Crystal & Space group & System & Method & Remark & Result \\
\hline
MnCoTi2O6 & R3 & - & PET-OMat-S (machine-learned potential) & not the ground state; without LO-TO splitting & highest optical phonon frequency at Γ 665 1/cm \\
VSSe & - & two-dimensional structure & MS2 & doubtful & density of states within about 0.2 eV of the Fermi energy 0.826 states/eV per atom \\